DFT results

Q: What does DFT-PBEsol give for orthorhombic ordered Mg0.25Cd0.5Hg0.25Se [Amm2]?
A: The transverse wave speed c_T in a polycrystalline solid is 1.611 km/s and the θ_D from elastic constants is 178.4 K.

Q: What does MACE-MPA-0 (machine-learned potential) give for tetragonal Ag2BScSe4 [I-4]?
A: The C44 is 12.07 GPa, the Poisson's ratio (Voigt–Reuss–Hill average) is 0.399, the polycrystalline longitudinal elastic wave velocity v_l is 3.678 km/s, the transverse wave speed c_T in a polycrystalline solid is 1.510 km/s and the θ_D from elastic constants is 176.6 K.

Q: What does DFT-PBEsol give for rhombohedral ordered RbTa0.5Nb0.5O3 [R3m]?
A: The n_∞ (orientational average) is 2.352 and the birefringence (n_e − n_o) is -0.073.

Q: What does BLYP give for monoclinic ordered Sr0.5Ca0.5LaPt4 [C2/m] (remark: doubtful: it includes the strain energy of another functional's geometry)?
A: The formation energy from the elements is -1.09 eV per atom.

Task: estimate the DFT (r2SCAN) result for rhombohedral CaCl3Li [R3c].
Answer: hole effective mass (harmonic mean over directions) 1.396 mₑ

Q: What does hybrid DFT (HSE06) give for tetragonal Cu8Ir [I4/mmm] (+1.5% uniaxial strain along [110], other dimensions held)?
A: The calculated electronic band gap is 0.00 eV.

Task: estimate the mBEEF result for hexagonal CSScY [P6_3mc].
Answer: formation energy from the elements -1.47 eV per atom

Task: estimate the DFT (LDA) result for orthorhombic ordered In0.5Ga0.5AsO4 [Immm].
Answer: transverse wave speed c_T in a polycrystalline solid 3.883 km/s, θ_D from elastic constants 596.3 K and energy relative to the composition-weighted average of GaAsO4 and InAsO4 in their Cmmm forms 21.29 meV per atom

Task: estimate the DFT (LDA) result for cubic manganese aluminum (MnAl) [Pm-3m] (-1.6% biaxial strain in the (110) plane) (remark: doubtful).
Answer: strain energy E_s 6.858 meV per atom

Q: What does DFT-PBEsol give for tetragonal CuGe3Sr [I4mm] (remark: without LO-TO splitting)?
A: The highest-frequency Γ mode without LO–TO splitting is 224 cm-1.

Q: What does BEEF-vdW give for hexagonal GaInO7Zn4 [P6_3/mmc] (+2.4% biaxial strain in the (0001) plane)?
A: The strain energy E_s is 9.850 meV per atom and the mean in-plane stress (negative in compression) is 5.256 GPa.

Q: What does hybrid DFT (HSE06) give for rhombohedral Mo3Ni2V3 [R32] (remark: doubtful: the cell isn't fully relaxed)?
A: The magnetization M is 0.47 μB per atom.

Q: What does DFT-PBEsol give for orthorhombic N3TaTi2 [Amm2]?
A: The room-temperature resistivity is 43.9 μΩ·cm.

Task: estimate the PET-OMat-S (machine-learned potential) result for orthorhombic calcium orthogermanate (Ca2GeO4) [Fddd].
Answer: Voigt–Reuss–Hill shear modulus 43.75 GPa, Young's modulus (Voigt–Reuss–Hill average) 113.0 GPa, Poisson's ratio (Voigt–Reuss–Hill average) 0.291, polycrystalline longitudinal elastic wave velocity v_l 6.458 km/s, transverse wave speed c_T in a polycrystalline solid 3.503 km/s and θ_D from elastic constants 478.0 K

Q: What does DFT-PBEsol give for rhombohedral BiLiS2 [R-3m] (+0.75% biaxial strain in the (0001) plane) (remark: without LO-TO splitting)?
A: The highest-frequency Γ mode without LO–TO splitting is 265 cm-1.

Q: What does AM05 give for hexagonal CuIn3Sc3Si2 [P-62m]?
A: The average volume per atom is 18.7 Å3/atom.